DFT results

* Ni(111) (clean surface), ordered monolayer of the thiol C11H24OS (R-SH → RS* + ½ H2, R = 11-hydroxyundecyl), molecular coverage 5.5 nm⁻², 2 per periodic cell: r2SCAN+rVV10 on rev-vdW-DF2 geometries (remark: not checked against measurements; uncertain by about 0.2 μB) FM slab spin moment difference, coated minus uncoated -0.3 μB per molecule